DFT results

Task: estimate the r2SCAN+rVV10 on rev-vdW-DF2 geometries result for an ordered monolayer of the amine C18H39N (R-NH2 → RNH2*, R = octadecyl) on clean NiAl(110) (molecular coverage 3.46 nm⁻², 2 per periodic cell) (remark: this kind of calculation missed its lab check; such changes were mostly too negative).
Answer: change in work function after coating (Δφ) -2.59 eV

Q: What does r2SCAN-D4/SMD//B3LYP-D4 give for the aqueous cleavage of the In-P bond of In(OH)2(H2O)-PH2 (a cluster model of InP) by OH⁻ (3 further explicit waters, etchant at 1 mol/L, hydrolysis) (remark: this method missed its lab check; includes the metal's uptake of water; the metal may hold too few waters)?
A: The ΔG$_{TS1}$ vs. separate reactants (In-P breaking, 25 °C) is 57.5 kJ mol⁻¹ and the intermediate Gibbs energy measured from the separated reactants, with the bond broken and no new group other than water on the metal, 25 °C is 46.1 kJ mol⁻¹.

Task: estimate the HSE06 on r2SCAN geometries result for an O atom (bonded to 3 Ga; 2.26 Å from the defect) at an O vacancy with one H 4.1 Å away (charge +1; as H on metal; the missing O was bonded to 3 Ga; the metals nearest to the vacant site are Ga at 2.2 Å, Ga at 2.6 Å, Ga at 2.9 Å, Ga at 3.1 Å and Ga at 3.1 Å) in a-In-Ga-O (cation ratio In:Ga = 1:5) (remark: such values missed their lab check; a learned potential made the glass; the sign means little, as η is near 1).
Answer: ¹⁷O quadrupole coupling constant (C_Q) 4.82 MHz

Q: What does RPBE//rev-vdW-DF2 give for Al(CH$_3$)$_3$ on Al$_3$Ti(110) with Al termination and an F precoverage of 15.0 per nm² (cell cross-section 1.4 nm^2) (remark: the same calculation in rev-vdW-DF2 missed its lab check on clean surfaces; the surface itself rearranges; an adsorbed state may be short-lived; the layer has a lower arrangement that the search missed; may include a further rebuilding of the surface; it binds differently on the clean surface)?
A: The change in adsorption energy relative to the clean surface (positive = weaker binding) is -0.26 eV.